DFT results

compound  space group  system  method  remark  result
Ir3Au2  R-3m  -  DFT-PBEsol  -  formation energy 0.27 eV/atom
AgHg2GaTe4  I-42m  -1.5% (001) biaxial strain  hybrid DFT (HSE06)  -  calculated VBM–CBM gap 0.55 eV
BeSiSb2  Aem2  -  SevenNet-l3i5 (machine-learned potential)  -  formation energy 0.09 eV/atom
divanadium carbide  P-3m1  -  AM05  without LO-TO splitting  highest phonon wavenumber at q = 0 (without LO–TO splitting) 708 1/cm
Ba3SnO5  P-43m  -  DFT (r2SCAN)  doubtful: the cell is unstable against strain in DFT  bulk elastic modulus 71 GPa
CsEuTe2  P63/mmc  -1.2% uniaxial strain along [0001]  v2-sregTM  -  net magnetic moment μ 1.51 μB/atom
NaInHfF6  P312  +2% (10-10) biaxial strain  GLLB-SC  doubtful  electron effective mass m* 1.26 mₑ
Hf3NiC  Cmcm  -  PET-OMAD-S (machine-learned potential)  -  V/N 15.7 Å³ per atom